First-principles data

Q: What does r²SCAN+D3(BJ)-ATM give for SrBa2NSb [P4/mmm]?
A: The volume is 31.3 Å³/atom.

Experimentally, AlAs (F-43m) has an electron affinity of 3.5 eV (300 K).
Task: estimate the TPSS result for aluminum arsenide (110) (4.0 Å thick film).
Answer: electron affinity 3.64 eV

Task: estimate the HSE12s result for ordered Ca2NCl0.5I0.5 [R-3m].
Answer: calculated smallest direct gap 3.566 eV

Q: What does HSE give for neutral Li_{i} in barium zincate [Cmcm] (32-site supercell, all Δμ = 0 relative to the elemental phases) (remark: doubtful: it includes the strain energy of another functional's geometry)?
A: The formation energy is 1.93 eV.

Task: estimate the GGA-PBEsol result for Ir2NiO6 [P42/mnm].
Answer: volume 10.1 Å³/atom

Q: What does r²SCAN+D3(BJ)+SOC give for the (110) surface of MoRh2Al [P4/mmm] (7.9 Å film)?
A: The work function is 4.68 eV.

Q: What does GGA-PBEsol give for Co_{Cu} in Be2CuGaSe4 [I-42m] (1/4 substitution) (remark: doubtful)?
A: The calculated widest gap near the Fermi level is 0.353 eV.

Task: estimate the r²SCAN result for Pb_{Al} (site 2 of 5) in MgLa2Al7 [P-4m2] (1/28 substitution).
Answer: density of states within about 0.4 eV of the Fermi level 0.449 states/eV per atom

Task: estimate the GGA-PBEsol result for Ge_{Ga} in Ga2TaSbO8 [Cmmm] (1/8 substitution) (remark: doubtful).
Answer: net spin moment of the cell 0.183 μB and largest spin moment on one atom 0.021 μB

Task: estimate the OFR2 result for Sr2PdO4 (010) [Pbam] (9.8 Å thick film).
Answer: ionization potential 3.56 eV

Task: estimate the r²SCAN+D3(BJ) result for a nanosheet of HfTaSe [P4/nmm] (2-layer).
Answer: work function 4.01 eV

Task: estimate the GGA-PBEsol result for CdIn2SiAs4 [I-42m].
Answer: shear modulus (Hill average) 29.00 GPa, Young's modulus (Hill average) 75.09 GPa, elastic constant C11 88.96 GPa, elastic constant C12 46.82 GPa, elastic constant C13 49.03 GPa and elastic constant C33 81.50 GPa

Task: estimate the PBEsol+DMFT result for dinickel silicide [Pmmn].
Answer: largest lasting moment of a d shell in the paramagnet 0.048 μB, largest instantaneous moment of a d shell 0.978 μB and mass enhancement of the quasiparticles 1.252

Q: What does r²SCAN give for neutral Zn_{Ga} (4-fold site) in Sr2ZnGa2 [C2/m] (30 atoms per supercell)?
A: The density of states within about 0.4 eV of the Fermi level is 0.567 states/eV per atom.

Q: What does HSE12 give for vanadium incorporated on the Ti sublattice (next to 2 As, 3 Ga and 10 Ti) in Ti10Ga3As3 [P-62m] (1/20 substitution) (remark: doubtful: the cells may be in different spin or electronic states, so their differences needn't come from the stated change)?
A: The density of states within about 0.4 eV of the Fermi level is 0.340 states/eV per atom.

Q: What does PET-MAD-S 1.6 (machine-learned potential) give for Cd2SePo [I-42d]?
A: The elastic constant C44 is 17.25 GPa, the highest zone-centre vibration of the computed cell is 169.8 cm⁻¹, the Poisson's ratio (Hill average) is 0.362, the longitudinal speed of sound in a polycrystal is 2.988 km/s, the transverse speed of sound in a polycrystal is 1.390 km/s and the elastic Debye temperature is 145.0 K.

Q: What does r²SCAN give for K2PdF3Br [Amm2]?
A: The formation energy is -2.15 eV/atom.

Q: What does DFT-LDA give for Si_{C} in V4In2CN [P-3m1] (1/4 substitution)?
A: The density of states within about 0.4 eV of the Fermi level is 0.792 states/eV per atom.

Q: What does HISS+SOC give for ordered AlP0.2Sb0.8 [Imm2]?
A: The calculated widest gap near the Fermi level is 1.468 eV and the calculated gap between filled and empty levels is 1.468 eV.

Q: What does vdW-DF-cx give for Zn_{Cu} in AgCu2Ga2 [P4/mbm] (1/12 substitution)?
A: The density of states within about 0.4 eV of the Fermi level is 0.219 states/eV per atom.

Task: estimate the DFT-LDA result for a neutral Al interstitial in GaAl6P2As5 [Imm2] (28-atom cell).
Answer: calculated gap between filled and empty levels 0.000 eV

Task: estimate the r²SCAN result for the (010) surface of InScN2 [Pmc21] (18.3 Å film).
Answer: ionization potential 5.32 eV

Q: What does rSCAN give for Mg3Sc4Al [P4/mmm]?
A: The density of states within about 0.4 eV of the Fermi level is 0.841 states/eV per atom.

Task: estimate the HISS result for NbPdGa (110) [I4mm] (12.3 Å thick film).
Answer: density of states within about 0.2 eV of the Fermi level 0.431 states/eV per atom